Compound & Symmetry & Method & Result \\
\hline
Mg$_{2}$Pd$_{8}$Si & Immm & HSE06 & calculated E$_{g}$ 0.0 eV \\
Cs$_{2}$In$_{2}$As$_{2}$O$_{7}$ & Imm2 & r2SCAN & electron effective mass 1.20 mₑ \\